Simulation summary

## surface reaction AlI3* → AlI2* + I* over NiAl(110) (Al/Ni termination) at a Me-amd coverage of 3.0 per nm², 1.64 nm² cell, Me-amd: N,N'-dimethylacetamidinate
harmonic transition-state theory on rev-vdW-DF2 results
remark: this method missed its lab check on clean surfaces' barriers; any barrier to entering the layer is left out; no saddle, as the path falls straight to the products; may be too fast, as any rise to the separated fragments isn't counted
log₁₀ of the reaction probability per gas-surface collision at 300 °C, without blocking by the layer: -2.4

## the reaction Mo((CH3)3CN)2(N(CH3)2)2* → Mo((CH3)3CN)2(N(CH3)2)* + N(CH3)2* on Mo(321) precovered with 9.0 NH per nm², 1.67 nm² cell
harmonic transition-state theory on rev-vdW-DF2 results
remark: this method missed its lab check on clean surfaces' barriers; the layer rearranges into a higher form than its reference, and a lower one may exist; the search may have missed a lower arrangement of the layer; any barrier to entering the layer is left out; may be too fast, as any rise to the separated fragments isn't counted
log₁₀ of the reaction probability per gas-surface collision at 300 °C, without blocking by the layer: 0.0

## elementary step RhF6* → RhF5* + F* on CH3-covered Rh(111) with 6.0 preadsorbed CH3 per nm², periodic surface cell of 1.01 square nanometres
harmonic transition-state theory on RPBE//rev-vdW-DF2 results
remark: the search may have missed a lower arrangement of the layer; any barrier to entering the layer is left out; may be too fast, as any rise to the separated fragments isn't counted
log₁₀ of the reaction probability per gas-surface collision at 300 °C, without blocking by the layer: 0.0

## the reaction TiI4* → TiI3* + I* on Al-terminated Al3Ti(110) precovered with 17.1 H per nm², 1.4 nm² cell
harmonic transition-state theory on optB88-vdW//rev-vdW-DF2 results
remark: the same calculation in rev-vdW-DF2 missed its lab check on clean surfaces' barriers; the search may have missed a lower arrangement of the layer; may be too fast, as any rise to the separated fragments isn't counted
log₁₀ of the reaction probability per gas-surface collision at 300 °C, without blocking by the layer: 0.0

## Si3H8* → SiH3SiH2* + SiH3* on tetragonal WSi2(112) (Si-terminated) with 8.0 Cl/nm² preadsorbed, periodic surface cell of 1.24 square nanometres
harmonic transition-state theory on RPBE//rev-vdW-DF2 results
remark: the layer has a lower arrangement that the search missed; the surface itself rearranges; counts from the reactant's rearranged layer; the top may be too high, as its layer is in a higher form than the reactant's; may include a further rebuilding of the surface
log₁₀ of the reaction probability per gas-surface collision at 300 °C, without blocking by the layer: -39.9

## the reaction SiH2Cl2* → SiH2Cl* + Cl* on Si-terminated TaSi2(10-12) precovered with 9.2 Cl per nm², 1.53 nm² cell
harmonic transition-state theory on r2SCAN+rVV10//rev-vdW-DF2 results
remark: the same calculation in rev-vdW-DF2 missed its lab check on clean surfaces' barriers; the layer has a lower arrangement that the search missed; the surface itself rearranges; counts from the reactant's rearranged layer; the top may be too high, as its layer is in a higher form than the reactant's; may include a further rebuilding of the surface; the layer is metastable; only an estimate, as no saddle converged
log₁₀ of the reaction probability per gas-surface collision at 300 °C, without blocking by the layer: -28.7

## reaction Ru(CH3)Cp(CO)2* → Ru(CH3)(CO)2* + (Cp)* on Ru(0001) precovered with 7.5 CO per nm², periodic surface cell of 1.59 square nanometres
harmonic transition-state theory on RPBE//rev-vdW-DF2 results
remark: the barrier may be too high, as the path starts above the reactants' lowest state; the path may rise further; only an estimate, as no saddle converged; may be too fast, as any rise to the separated fragments isn't counted
log₁₀ of the reaction probability per gas-surface collision at 300 °C, without blocking by the layer: -35.2

## the reaction Ir(acac)(CO)2* → Ir(acac)(CO)* + CO* on Ir(211) precovered with 1.6 acac per nm², 1.82 nm² cell, acac: acetylacetonate
harmonic transition-state theory on optB88-vdW//rev-vdW-DF2 results
remark: the same calculation in rev-vdW-DF2 missed its lab check on clean surfaces' barriers; the layer has a lower arrangement that the search missed; the layer rearranges into a higher form than its reference, and a lower one may exist; the search may have missed a lower arrangement of the layer; may be too fast, as any rise to the separated fragments isn't counted
log₁₀ of the reaction probability per gas-surface collision at 300 °C, without blocking by the layer: 0.0

## the reaction SiH3Cl* → SiH3* + Cl* on Si-terminated NiSi2(111) precovered with 15.6 Si per nm², 1.15 nm² cell
harmonic transition-state theory on RPBE//rev-vdW-DF2 results
base-10 logarithm of the reactive sticking coefficient at 300 °C: -12.3

## elementary step Si2H6* → SiH3SiH2* + H* on the Si termination of Mo3Si(110) at 17.7 nm⁻² F precoverage, periodic surface cell of 1.35 square nanometres
harmonic transition-state theory on r2SCAN+rVV10//rev-vdW-DF2 results
remark: the same calculation in rev-vdW-DF2 missed its lab check on clean surfaces' barriers; the surface itself rearranges; the layer rearranges into a higher form than its reference, and a lower one may exist
log₁₀ of the reaction probability per gas-surface collision at 300 °C, without blocking by the layer: -26.1

## the reaction NiCp(NO)* → Ni(NO)* + (Cp)* on Ni/Si-terminated NiSi(111) precovered with 5.2 CH3 per nm², 1.16 nm² cell
harmonic transition-state theory on r2SCAN+rVV10//rev-vdW-DF2 results
remark: the same calculation in rev-vdW-DF2 missed its lab check on clean surfaces' barriers; the layer rearranges into a higher form than its reference, and a lower one may exist; a lower path may have been missed; may be too fast, as any rise to the separated fragments isn't counted
log₁₀ of the reaction probability per gas-surface collision at 300 °C, without blocking by the layer: -12.8

## SiH3CH3* → SiH2CH3* + H* over Si-terminated tetragonal MoSi2(112) in the presence of 1.8 C6H6 per nm², periodic surface cell of 1.65 square nanometres
harmonic transition-state theory on RPBE//rev-vdW-DF2 results
remark: any barrier to entering the layer is left out
log₁₀ of the reaction probability per gas-surface collision at 300 °C, without blocking by the layer: -10.7

## the reaction SiH4* → SiH3* + H* on Si-terminated NbSi2(10-12) precovered with 9.1 Cl per nm², 1.53 nm² cell
harmonic transition-state theory on r2SCAN+rVV10//rev-vdW-DF2 results
remark: the same calculation in rev-vdW-DF2 missed its lab check on clean surfaces' barriers; the layer has a lower arrangement that the search missed; the surface itself rearranges; the layer rearranges into a higher form than its reference, and a lower one may exist; the search may have missed a lower arrangement of the layer; may include a further rebuilding of the surface; the barrier may be far too high, as the top wasn't joined to the reactant; any barrier to entering the layer is left out; no saddle, as the path falls straight to the products
log₁₀ of the reaction probability per gas-surface collision at 300 °C, without blocking by the layer: -5.8

## reaction Cu(iPr-amd)* → Cu(CH3CH(CH2)NC(CH3)NCH(CH3)CH3)* + H* on Al-terminated θ-CuAl2(001) precovered with 2.7 CH3CH(CH2)CH3 per nm², 1.83 nm² cell, iPr-amd: N,N'-diisopropylacetamidinate
harmonic transition-state theory on r2SCAN+rVV10//rev-vdW-DF2 results
remark: the same calculation in rev-vdW-DF2 missed its lab check on clean surfaces' barriers; the surface itself rearranges; counts from the reactant's rearranged layer; the search may have missed a lower arrangement of the layer; may be too fast, as any rise to the separated fragments isn't counted
log₁₀ of the reaction probability per gas-surface collision at 300 °C, without blocking by the layer: 0.0

## dissociation of adsorbed Al(CH3)2Cl into adsorbed Al(CH3)Cl and CH3 on mixed Al/Co-terminated CoAl(110) precovered with 14.3 aluminum atoms per nm², periodic surface cell of 0.91 square nanometres
harmonic transition-state theory on r2SCAN+rVV10//rev-vdW-DF2 results
remark: the same calculation in rev-vdW-DF2 missed its lab check on clean surfaces' barriers; the slab's lower magnetic state isn't used; may be too fast, as any rise to the separated fragments isn't counted
base-10 logarithm of the reactive sticking coefficient at 300 °C: 0.0

## the reaction Pt(CH3)2(CO)2* → Pt(CH3)(CO)2* + CH3* on Si-terminated PtSi(011) (axes b < a < c) precovered with 2.5 H per nm², 1.58 nm² cell
harmonic transition-state theory on r2SCAN+rVV10//rev-vdW-DF2 results
remark: the same calculation in rev-vdW-DF2 missed its lab check on clean surfaces' barriers; may be too fast, as any rise to the separated fragments isn't counted
log₁₀ of the reaction probability per gas-surface collision at 300 °C, without blocking by the layer: 0.0

## TaI5* dissociation to TaI4* + I* over Al-precovered, Al-terminated Al3Ta(110) (17.2 adatoms/nm²), periodic surface cell of 1.4 square nanometres
harmonic transition-state theory on rev-vdW-DF2 results
remark: this method missed its lab check on clean surfaces' barriers; may be too fast, as any rise to the separated fragments isn't counted
base-10 logarithm of the reactive sticking coefficient at 300 °C: 0.0

## decomposition of adsorbed Al(Me-amd)(C2H5)2 to surface-bound Al(Me-amd)(C2H5) and C2H5 fragments over Al/Sc-terminated Al3Sc(111), Me-amd: N,N'-dimethylacetamidinate
harmonic transition-state theory on r2SCAN+rVV10//rev-vdW-DF2 results
remark: the same calculation in rev-vdW-DF2 missed its lab check on barriers
base-10 logarithm of the reactive sticking coefficient at 300 °C: -0.5

## reaction Si3H8* → SiH3SiHSiH3* + H* on Si-terminated MnP-type RhSi(011) (axes b < a < c) precovered with 4.4 CH2CHCH2 per nm², periodic surface cell of 1.58 square nanometres
harmonic transition-state theory on RPBE//rev-vdW-DF2 results
remark: the saddle has no imaginary mode on a rigid slab; the barrier may be too low, as DFT didn't follow the whole path
log₁₀ of the reaction probability per gas-surface collision at 300 °C, without blocking by the layer: -28.7